With HSE06 hybrid DFT, we obtain for SnAl2GeP4 (Fmm2) a D(E) averaged from about 0.2 eV below to about 0.2 eV above E_F of 0.096 states/eV per atom.
Calculations on a sheet of Mo2S2SeTe (+2.4% biaxial strain in its plane) with DFT (PBEsol) (remark: doubtful) yield an E_vac − E_VBM of 5.68 eV.
With PET-OMat-S (machine-learned potential), we obtain for HfNbLiCuSn4 (Pmm2) a formation energy per atom of -0.16 eV atom⁻¹.
Calculations on Pd7Al3 (C2/m) (-0.8% (010) biaxial strain) with r2SCAN meta-GGA yield a maximum first-shell bond length around aluminum of 3.083 Å and an ε_⊥ (normal to the (010) plane) of 0.930 %.
Calculations on W3Ru3AgAl (Pmm2) with HSE06 hybrid DFT yield a volume of 14.9 Å³ per atom.
Calculations on Ba2Pd4As3Sb (P-4m2) with HSE06 hybrid DFT yield a calculated bandgap energy of 0.00 eV.
Calculations on PtCo4Ni3 (Pmm2) (+1% (010) biaxial strain) with HSE06 hybrid DFT yield a calculated bandgap energy of 0.00 eV.
With TPSS, we obtain for cubic double perovskite Ba2YNbO6 (+2.4% (001) biaxial strain) (remark: doubtful) an average electron effective mass of 0.72 m₀.
With LMBJ, we obtain for Pb2ScNbO6 (C2/m) an average electron effective mass of 0.98 m₀.
Calculations on La2S2Te (I4/mmm) with r2SCAN meta-GGA yield a crystal density of 5.090 g/cm³, an average distance from each atom to its closest neighbor of 2.995 Å, a lattice parameter a of 4.619 Å, a length of lattice vector c of 14.36 Å and an average nearest-neighbor distance at the 4-coordinate La site of 2.782 Å.
With DFT-LDA, we obtain for TaNbInSi (P-3m1) a D(E) averaged from about 0.2 eV below to about 0.2 eV above E_F of 0.591 states/eV per atom.
Calculations on Pd3Ge (P63/mmc) with HSE06 hybrid DFT yield a D(E) averaged from about 0.2 eV below to about 0.2 eV above E_F of 0.236 states/eV per atom.